orthorhombic Al₂Ba₃P₄ (space group Pnma) | r2SCAN | density: 3.97 g/cm³ | energy above competing phases: -14 meV/atom | cohesive energy: 4.17 eV/atom; vs experiment: Al2Ba3P4 (orthorhombic): density = 4.042 g/cm³ (200 K, calculated from X-ray cell)
MnRuAl2 (space group P4/mmm) | r2SCAN | density: 6.50 g/cm³ | energy above competing phases: 28 meV/atom | cohesive energy: 4.73 eV/atom | states at Fermi level: 0.31 per eV per atom
monoclinic V₂Ca₃O₇ (space group P2₁) | r²SCAN+U | density: 4.01 g/cm³
BeAl2SiN4 (space group Pc) | r2SCAN | density: 3.27 g/cm³ | energy above competing phases: 20 meV/atom | cohesive energy: 5.85 eV/atom
tetragonal Ag₃PS₄ (silver orthothiophosphate) (space group I-42m) | r2SCAN | density: 4.62 g/cm³ | energy above competing phases: 14 meV/atom | cohesive energy: 3.23 eV/atom
tetragonal SnBeAg₂Te₄ (space group I-42m) | r²SCAN+rVV10 | density: 5.93 g/cm³ | energy above competing phases: 57 meV/atom | cohesive energy: 3.12 eV/atom | states at Fermi level: 0.06 per eV per atom
hexagonal FeMnLa₃Se₇ (space group P6₃) | r2SCAN | density: 5.79 g/cm³ | energy above competing phases: -1 meV/atom | cohesive energy: 4.83 eV/atom
δ-diyttrium trisulfide (space group P2₁/m) | r²SCAN+rVV10 | density: 3.85 g/cm³ | energy above competing phases: 10 meV/atom | cohesive energy: 6.00 eV/atom; vs experiment: density = 3.87 g/cm³ (monoclinic, theoretical density), cohesive energy = 5.91 eV per atom (heats of formation)
orthorhombic Zn₃Hf₂ (space group Cmcm) | r2SCAN | density: 10.72 g/cm³ | energy above competing phases: 20 meV/atom | cohesive energy: 3.70 eV/atom | states at Fermi level: 0.63 per eV per atom
cubic Pd₃YS₄ (space group Pm-3n) | r2SCAN | density: 6.00 g/cm³ | energy above competing phases: 3 meV/atom | cohesive energy: 4.58 eV/atom | states at Fermi level: 0.42 per eV per atom
cubic Hg₃Se₂Cl₂ (space group I2₁3) | r²SCAN+rVV10 | density: 7.42 g/cm³ | energy above competing phases: -61 meV/atom | cohesive energy: 2.05 eV/atom; vs experiment: density = 7.65 g/cm³ (cubic, X-ray density)
LaRhIn (space group P-62m) | PBEsol | density: 8.79 g/cm³ | energy above competing phases: 12 meV/atom | states at Fermi level: 0.83 per eV per atom
monoclinic HgAg₂SiSeS₃ (space group Cm) | r2SCAN | density: 5.56 g/cm³ | energy above competing phases: 29 meV/atom | cohesive energy: 3.17 eV/atom
tetragonal AlNi₆Ge (space group P4/mmm) | r2SCAN | density: 8.54 g/cm³ | energy above competing phases: -1 meV/atom | cohesive energy: 4.74 eV/atom | states at Fermi level: 0.64 per eV per atom
monoclinic Mo₄FeSr₅O₁₅ (space group C2/m) | r2SCAN | density: 5.94 g/cm³ | energy above competing phases: 8 meV/atom | cohesive energy: 5.77 eV/atom | states at Fermi level: 0.15 per eV per atom
BiInO2 (space group P63/mmc) | r²SCAN+rVV10 | density: 8.90 g/cm³ | energy above competing phases: 59 meV/atom | cohesive energy: 4.14 eV/atom | states at Fermi level: 0.13 per eV per atom